First-principles data

formula; system; theory; remark; Mo-H distance in the product between the atoms that were meant to bond [Å]
amorphous WO3 with 4.1 OH per nm² (a model of tungsten's native oxide), carrying the product of Mo(C6H6)2 → Mo(C6H6)* + C6H6; reaction Mo(C6H6)* + H2 → Mo(H2)* + C6H6, 1.46 nm² cell; r2SCAN+rVV10; "one patch of a glass that a learned potential made; the precursor's own reaction is doubtful; the reference surface relaxed to a lower form"; 2.20